{"formula": "interstitial As at the Σ5 (001) twist grain boundary in diamond-cubic Si", "case": "most stable site, charge 0, one solute atom per 1.48 nm²", "xc": "r²SCAN", "shortest As-Si distance from the solute [Å]": 2.27, "Hirshfeld magnetic moment of the As solute [μB]": 0.44, "Voronoi volume of the As solute [Å³]": 21.2}